Calculated properties

Calculations on CuGePTe (R3m, no. 160) with DFT (r2SCAN) yield a lowest zone-centre optic mode frequency (negative when imaginary) of 54.72 cm-1.
Calculations on Ag$_{2}$Ga$_{2}$GeO$_{6}$ (C2/m, no. 12) (external pressure of 6 GPa) with hybrid DFT (HSE06) (remark: without LO-TO splitting) yield a top zone-centre optical mode of 695 cm-1.
With hybrid DFT (HSE06), we obtain for Cd$_{4}$Zn$_{3}$S$_{5}$Te$_{2}$ (R3m, no. 160) (+0.5% (0001) biaxial strain) a calculated band gap of 0.53 eV.
Calculations on B3 magnesium selenide (+2.25% (111) biaxial strain) with hybrid DFT (HSE06) yield a calculated minimum direct energy gap of 3.344 eV, an E(ε) − E(0) of 7.252 meV per atom and a mean in-plane stress σ$_{∥}$ (positive = tensile) of 1.966 GPa. As measured, unstrained MgSe (zincblende, F-43m) has a band gap of 4.0 eV.